DFT results

r2SCAN+rVV10 run on tetragonal (P42/nmc) HfO2, clamped to the polar phase's (001) plane at -1% biaxial strain, in its own lowest orientation finished: volume per cation site = 32.60 Å³, mean in-plane stress (positive if tensile) = -4.2 GPa
r2SCAN+rVV10 run on Cd-substituted wurtzite ZnO (25% cation-site substitution), (0001) film, equibiaxial strain +2%, one SQS realization, cell contents Zn₃₆Cd₁₂O₄₈ finished: volume per cation site = 25.64 Å³, c/a ratio = 1.526, mean internal parameter u = 0.3957, mean in-plane stress (positive if tensile) = 3.3 GPa
r2SCAN+rVV10 run on Al₀.₈₃Sc₀.₁₇N in the NaCl (B1) structure containing 2.08% yttrium on the metal sites, fully relaxed Al₃₉Sc₈YN₄₈ supercell, one special quasi-random structure finished: volume per cation site = 17.89 Å³
r2SCAN+rVV10 run on antipolar orthorhombic (Pbca) Hf₀.₅Zr₀.₅O₂ doped with 6.25 cat.% Si, film constrained in plane to the (001) net of the polar phase, biaxially strained by +3%, own lowest-energy orientation, alloy modeled by one Hf₁₅Zr₁₅Si₂O₆₄ SQS finished: volume per cation site = 34.38 Å³, mean in-plane stress (positive if tensile) = 10.8 GPa
r2SCAN+rVV10 run on wurtzite AlN with Mg on 8.33% of the cation sites and Si on 8.33% of the cation sites, stress-free, one quasi-random Al40Mg4Si4N48 cell finished: volume per cation site = 20.86 Å³, c/a ratio = 1.603, mean internal parameter u = 0.3817
r2SCAN+rVV10 run on zinc blende AlN with Ga on 66.7% of the cation sites, stress-free, one quasi-random Ga32Al16N48 cell finished: volume per cation site = 21.99 Å³
r2SCAN+rVV10 run on polar o-phase of ZrO₂ (space group Pca2_1) doped with Nb at 12.5% of cation sites and charge-balanced by vacancies on 3.12% of cation sites, fully relaxed, one Zr₂₇Nb₄O₆₄ SQS, lowest unconstrained polarization switching pathway found for 32 f.u. finished: volume per cation site (at the transition state) = 33.85 Å³, calculated band gap (at the transition state) = 3.59 eV
r2SCAN+rVV10 run on Mg-doped m-HfO₂ (P21/c), 3.12 cat% Mg, with 1.56% compensating O vacancies, film constrained in plane to the (111) net of the polar phase, biaxially strained by +2%, own lowest-energy orientation, alloy modeled by one Hf₃₁MgO₆₃ SQS finished: volume per cation site = 33.16 Å³, mean in-plane stress (positive if tensile) = -2.2 GPa
r2SCAN+rVV10 run on Al₀.₇₅Sc₀.₂₅N, layered hexagonal, buckling suppressed by constraint, Ga dopant on 16.7% of cation sites, Al₂₈Sc₁₂Ga₈N₄₈ SQS supercell, one configuration, coherent with wurtzite (0001) at +2% biaxial strain finished: volume per cation site = 20.92 Å³, c/a ratio = 1.354, mean in-plane stress (positive if tensile) = -14.9 GPa
r2SCAN+rVV10 run on Y-substituted wurtzite GaN (25% cation-site substitution), fully relaxed Ga₃₆Y₁₂N₄₈ supercell, one special quasi-random structure finished: volume per cation site = 25.46 Å³, c/a ratio = 1.577, mean internal parameter u = 0.3863
r2SCAN+rVV10 run on polar orthorhombic (Pca21) Hf0.5Zr0.5O2 with Gd on 6.25% of the cation sites, Ce on 3.12% of the cation sites and compensating vacancies on 1.56% of the O sites, stress-free, one quasi-random Zr15Hf14Gd2CeO63 cell, uniform polarization reversal with oxygen crossing the cation planes, through Pbcm (remark: 4f levels left out) finished: volume per cation site (at the transition state) = 33.58 Å³, calculated band gap (at the transition state) = 1.97 eV
r2SCAN+rVV10 run on B-substituted wurtzite AlN (8.33% cation-site substitution), (0001)-oriented film at +3% biaxial strain, single Al₄₄B₄N₄₈ special quasirandom structure, lowest unconstrained polarization-switching path found for 48 formula units finished: volume per cation site (at the transition state) = 20.99 Å³, c/a ratio (at the transition state) = 1.546, calculated band gap (at the transition state) = 3.99 eV
r2SCAN+rVV10 run on Hf₀.₅Zr₀.₅O₂:Ti (Pca2₁, Ti on 6.25% of cation sites), (111) film, equibiaxial strain +2%, one SQS realization, cell contents Hf₁₅Zr₁₅Ti₂O₆₄ finished: volume per cation site = 34.03 Å³, mean polar displacement of the anions from their fluorite sites = 0.245 Å, mean in-plane stress (positive if tensile) = 5.6 GPa
r2SCAN+rVV10 run on Ca/Hf co-substituted AlN in the layered hexagonal phase, kept flat, with cation-site fractions of 25% and 25%, respectively, fully relaxed Al₂₄Ca₁₂Hf₁₂N₄₈ supercell, one special quasi-random structure finished: volume per cation site = 24.85 Å³, c/a ratio = 1.254
r2SCAN+rVV10 run on polar Pca2₁ ZrO₂ containing Be on 3.12% of cation sites together with compensating O-site vacancies on 1.56% of O sites, fully relaxed Zr₃₁BeO₆₃ supercell, one special quasi-random structure finished: volume per cation site = 33.93 Å³, mean polar displacement of the anions from their fluorite sites = 0.264 Å
r2SCAN+rVV10 run on polar Pca2₁ ZrO₂ containing Mn on 6.25% of cation sites together with compensating O-site vacancies on 3.12% of O sites, at zero stress, one Zr₃₀Mn₂O₆₂ SQS realization, spatially uniform switching, roles of polar and spacer layers exchanged finished: volume per cation site (at the transition state) = 34.04 Å³, calculated band gap (at the transition state) = 2.27 eV
r2SCAN+rVV10 run on wurtzite GaN with Sc on 33.3% of the cation sites, stress-free, one quasi-random Ga32Sc16N48 cell, lowest unconstrained path found for polarization reversal in 48 formula units finished: volume per cation site (at the transition state) = 24.90 Å³, c/a ratio (at the transition state) = 1.579, calculated band gap (at the transition state) = 2.62 eV
r2SCAN+rVV10 run on GaN in the NaCl (B1) structure containing 4.17% boron on the metal sites, fully relaxed Ga₄₆B₂N₄₈ supercell, one special quasi-random structure finished: volume per cation site = 18.81 Å³
r2SCAN+rVV10 run on Hf₀.₅Zr₀.₅O₂ in the tetragonal P42/nmc structure with Sb replacing 18.8% of the cations, charge-balanced by vacancies on 4.69% of the O sites, fully relaxed Hf₁₃Zr₁₃Sb₆O₆₁ supercell, one special quasi-random structure (remark: the tetragonal cell is distorted, and is tetragonal only on average) finished: volume per cation site = 34.28 Å³
r2SCAN+rVV10 run on polar orthorhombic (Pca21) ZrO₂, polar-phase (111) in-plane lattice, ε∥ = +1%, this phase in its lowest-energy epitaxial orientation finished: volume per cation site = 34.29 Å³, mean in-plane stress (positive if tensile) = 3.4 GPa
r2SCAN+rVV10 run on Al,Nb-codoped polar orthorhombic HfO₂ (Pca2₁) with 12.5% Al and 12.5% Nb on the cation sites, at zero stress, one Hf₂₄Al₄Nb₄O₆₄ SQS realization, spatially uniform switching, roles of polar and spacer layers exchanged finished: volume per cation site (at the transition state) = 33.76 Å³, calculated band gap (at the transition state) = 3.61 eV
r2SCAN+rVV10 run on Hf₀.₅Zr₀.₅O₂:Ge (Pca2₁, Ge on 6.25% of cation sites), biaxially strained (-2%) (001) film, single Hf₁₅Zr₁₅Ge₂O₆₄ SQS, coherent polarization reversal through the tetragonal structure finished: volume per cation site (at the transition state) = 32.57 Å³, calculated band gap (at the transition state) = 4.56 eV
r2SCAN+rVV10 run on antipolar orthorhombic (Pbca) HfO₂ doped with 9.38 cat.% Si, fully relaxed Hf₂₉Si₃O₆₄ supercell, one special quasi-random structure finished: volume per cation site = 32.35 Å³
r2SCAN+rVV10 run on polar orthorhombic (Pca21) Hf0.5Zr0.5O2 with Mn on 9.38% of the cation sites and compensating vacancies on 4.69% of the O sites, stress-free, one quasi-random Zr15Hf14Mn3O61 cell finished: volume per cation site = 33.40 Å³, mean polar displacement of the anions from their fluorite sites = 0.238 Å, net spin moment of the cell (from a start with parallel spins) = 15 μB
r2SCAN+rVV10 run on (Y,Ti):HfO₂, tetragonal P42/nmc, 12.5% Y plus 6.25% Ti cation-site substitution with compensating vacancies on 3.12% of O sites, fully relaxed Hf₂₆Y₄Ti₂O₆₂ supercell, one special quasi-random structure (remark: the tetragonal cell is distorted, and is tetragonal only on average) finished: volume per cation site = 33.17 Å³
r2SCAN+rVV10 run on Al-substituted polar orthorhombic Hf₀.₅Zr₀.₅O₂ with Al on 6.25% of cation sites, having compensating vacancies on 1.56% and uncompensated vacancies on 1.56% of its O sites, fully relaxed, one Hf₁₅Zr₁₅Al₂O₆₂ SQS, lowest unconstrained polarization switching pathway found for 32 f.u. (remark: the saddle is unconfirmed) finished: volume per cation site (at the transition state) = 32.86 Å³, calculated band gap (at the transition state) = 1.79 eV
r2SCAN+rVV10 run on antipolar Pbca HfO₂ co-doped with 6.25% Al and 6.25% Sc on the cation sublattice and charge-compensated by 3.12% vacancies on the O sublattice, fully relaxed Hf₂₈Al₂Sc₂O₆₂ supercell, one special quasi-random structure finished: volume per cation site = 32.52 Å³
r2SCAN+rVV10 run on nitrogen-deficient layered hexagonal Al₀.₇₅Sc₀.₂₅N (no buckling allowed) with Ca at a cation fraction of 12.5% compensated by vacancies at 4.17% of the nitrogen positions, fully relaxed Al₃₀Sc₁₂Ca₆N₄₆ supercell, one special quasi-random structure (remark: an electronic state is unsure) finished: volume per cation site = 22.76 Å³, c/a ratio = 1.240
r2SCAN+rVV10 run on cation-deficient wurtzite GaN with 4.17% of cation sites vacant to compensate Ge on 12.5% of cation sites, fully relaxed, one Ga₄₀Ge₆N₄₈ SQS, lowest unconstrained polarization switching pathway found for 48 f.u. finished: volume per cation site (at the transition state) = 22.97 Å³, c/a ratio (at the transition state) = 1.642, calculated band gap (at the transition state) = 1.24 eV
r2SCAN+rVV10 run on Pca2₁ HfO₂ with 3.12% Gd on cation sites and 1.56% F on anion sites, fully relaxed, one Hf₃₁GdO₆₃F SQS, uniform switching through the tetragonal P4_2/nmc structure (remark: 4f levels left out) finished: volume per cation site (at the transition state) = 33.38 Å³, calculated band gap (at the transition state) = 5.21 eV
r2SCAN+rVV10 run on polar orthorhombic (Pca21) ZrO2 with Ce on 6.25% of the cation sites, (111) film at +3% biaxial strain, one quasi-random Zr30Ce2O64 cell, lowest unconstrained path found for polarization reversal in 32 formula units finished: volume per cation site (at the transition state) = 35.29 Å³, calculated band gap (at the transition state) = 2.45 eV
r2SCAN+rVV10 run on wurtzite AlN with Mg on 16.7% of the cation sites and Ti on 16.7% of the cation sites, (0001) film at -2% biaxial strain, one quasi-random Al32Mg8Ti8N48 cell finished: volume per cation site = 21.49 Å³, c/a ratio = 1.631, mean internal parameter u = 0.3789, mean in-plane stress (positive if tensile) = -7.8 GPa